1. third transition state in the aqueous cleavage of the Hf-N bond of HfF3-NH2 (a cluster model of the oxidised surface of a nitride of Hf) by HF2⁻, 3 further explicit waters, etchant at 1 mol/L, a path on which the metal first binds the new group; at this point: Hf-N breaks: B3LYP-D4/C-PCM Hf–N(leaving group) distance 2.955 Å, magnitude of the imaginary vibrational frequency 153 1/cm
2. the gas-phase protolysis Hf(N(CH3)2)3Cp + HCOOH → Hf(N(CH3)2)2(HCOO)Cp + HN(CH3)2: ωB97X-D3(BJ) R_Hf–N (reacting bond in reactant 1) 2.05 Å, Mayer bond order of the first reactant's reacting hafnium–nitrogen bond 1.04, atomic charge of Hf in the first reactant from Hirshfeld population analysis 0.63 e, length of the hydrogen–oxygen bond that reacts in the second reactant 0.97 Å, MBO of the reacting H–O bond in reactant 2 0.95